Computed values

HSE06 predicts that Sr_Hf–Sr_Hf in baddeleyite-type HfO2 (remark: the host may rearrange around Sr_Hf–Sr_Hf(0); the host may rearrange around Sr_Hf(0)) has a binding energy (positive if they attract) (Sr_Hf(0) + Sr_Hf(0) → Sr_Hf–Sr_Hf(0)) of 1.35 eV.
r2SCAN predicts that C on O's site next to S on O's site in α-quartz SiO2 in P3221 (remark: C_O–S_O(-2) has rearranged away from the named sites) has a binding energy (positive if they attract) (C_O(-2) + S_O(0) → C_O–S_O(-2)) of 1.51 eV.